{"formula": "orthorhombic HfO2", "sg": "Pca2_1, #29", "case": "F_{O}–H_{i} complex, charge -1, spin 1/2, on the O site with 3 Hf at a mean 2.10 Å, about C1 symmetry, nucleus: O with 4 Hf at 2.10 to 2.24 Å, 3.93 Å from the atom with the most spin", "xc": "HSE06", "remark": "this charge is never the stable one; the electron may be partly the host's own", "p contribution to the site's PAW-sphere spin magnetisation [electrons]": 0.012}
{"formula": "Rh", "sg": "Fm-3m", "case": "randomly placed F atoms on Rh sites, 5.8 per 100 lattice sites", "xc": "PBEsol", "remark": "many defects may have changed form on relaxing", "shortest F–F distance [Å]": 2.29, "minimum F–Rh nearest-neighbor distance [Å]": 2.01, "shortest Rh–Rh distance [Å]": 2.51}